Simulation summary

clean m-ZrO₂(1̄11), surface Zr atom (bonded to 5 O, and to Cl of the adsorbate; 0.8 Å below the adsorbate-free surface's top heavy atom) beside the adsorbed product of the step TiCl3* → TiCl2* + Cl* (earlier: TiCl4 dissociates at its bond to Cl), adsorbed at a surface density of 0.75 × 10¹⁴ per cm² / PBEsol ΔSCF on r2SCAN+rVV10 geometries (remark: its lab check passed, but had no case like this; the product may have lower forms; less sure for a transition metal in a compound) / Zr 3d5/2 BE shift from the substrate signal 0.02 eV
amorphous Al2O3 with 7.2 OH per nm², Zr atom (in C11H24N3Zr; bonded to 3 N and 5 C, and to O of the surface) of reacted ZrCp(NMe2)3 (turned into C11H24N3Zr (with H from the slab, on O)), coverage 0.45 per nm² / r2SCAN ΔSCF on r2SCAN+rVV10 geometries (remark: not checked against measurements; one small patch, and a learned potential made the glass; the surface is metastable, as it has a lower form; other products may be lower; less sure for a transition metal in a compound) / ΔEB(Zr 3d5/2) referenced to Zr bonded to 3 N and 5 C in gas-phase CpZr(NMe2)3 0.86 eV / initial-state part of the Zr 3d5/2 shift (relative to Zr bonded to 3 N and 5 C in gaseous ZrCp(NMe2)3) 1.46 eV / final-state (screening) part of the Zr 3d5/2 shift (relative to Zr bonded to 3 N and 5 C in gaseous ZrCp(NMe2)3) -0.60 eV
uncovered (110) face of tungsten, Zr atom (bonded to 4 Cl, and to 4 W of the surface) of intact adsorbed ZrCl4, adsorbed at a surface density of 0.88 × 10¹⁴ per cm² / RPBE ΔSCF on r2SCAN+rVV10 geometries (remark: not checked against measurements; partly dissociated, with a bond stretched by over 18%; less sure for a transition metal in a compound) / XPS chemical shift of Zr 3d5/2 vs. Zr bonded to 4 Cl in ZrCl₄(g) (adsorbate-free surface work function added) -4.71 eV